compound; space group; system; functional; result
Hf2Ta5Ge2C6; R-3m, No. 166; -; r2SCAN+rVV10; net moment 0.00 μB/atom
Ba4TcO6; R-3c, No. 167; -; r²SCAN; energy of formation -2.61 eV/atom
ReTe3; I4mm, No. 107; -; r2SCAN+rVV10; "density 7.38 g/cm³; energy above competing phases 144 meV/atom; cohesive energy 3.89 eV/atom; states at Fermi level 0.22 per eV per atom"
Sr3CaPt2; C2/m, No. 12; (10-1) face; r²SCAN; "adsorption energy of C by r2SCAN 3.37 eV; adsorption energy of CH3 by r2SCAN 0.44 eV; adsorption energy of C less that of CH3 by r2SCAN 2.92 eV"
CuCrO4; Cmcm; (010) surface; r2SCAN+U+rVV10; ionization energy 8.50 eV
LuHfN2; R-3m, No. 166; (10-14) face; r²SCAN; surface energy 1.53 J/m2
MgRu4Al7; C2, No. 5; -; r²SCAN; "shear modulus 85 GPa; Young's modulus 219 GPa"
Hf4Ta2C5; C2/m, No. 12; -; r²SCAN; "shear modulus 169 GPa; Young's modulus 409 GPa"
YCo2Si2; I4/mmm, No. 139; -; r²SCAN; volume 14.4 Å³/atom
Li2TlCa4InO8; P2, No. 3; -; r2SCAN+rVV10; "shear modulus 69 GPa; Young's modulus 173 GPa"
NH4Mo3S6·NH3; P-1, No. 2; -; r2SCAN+rVV10; "density 3.50 g/cm³; energy above competing phases 22 meV/atom; cohesive energy 4.10 eV/atom"
SrGaSbO; Pnma, No. 62; -; r2SCAN+rVV10; bulk modulus 46 GPa